Computed values

- Al(CH3)Cl(ads) → Al(CH3)(ads) + Cl(ads) on NiAl(110) with mixed Al/Ni termination: rev-vdW-DF2 (remark: this method puts whole depositions too far uphill) reaction energy at infinite separation of the adsorbed species 0.40 eV